CrCsF6Ti [C2]
functional: r²SCAN+U
magnetization M: 0.56 μ_B/atom

AgBaCrSe3 [P2_1/m]
functional: r2SCAN meta-GGA
magnetization M: 0.00 μ_B/atom

Ca3Cu2Ni7 [R-3m]
functional: r2SCAN meta-GGA
magnetization M: 0.12 μ_B/atom

Cs3Pu2Se6U [C2/m]
functional: r²SCAN+rVV10
magnetization M: 1.08 μ_B/atom

Br6K2RbV [R3]
functional: r²SCAN+U+rVV10
magnetization M: 0.20 μ_B/atom

Sr2Cu(AsO4)2 [C2/m]
functional: r²SCAN+U
magnetization M: 0.00 μ_B/atom

NbCo6Ga5 [Cmmm]
functional: r2SCAN meta-GGA
magnetization M: 0.00 μ_B/atom

CeLaO4Rb2 [P2/m]
functional: r²SCAN+U
magnetization M: 0.00 μ_B/atom